[HSE06] Ca2FH3 (Pmc2_1): mean H–neighbor distance (3 nearest neighbors) = 2.389 Å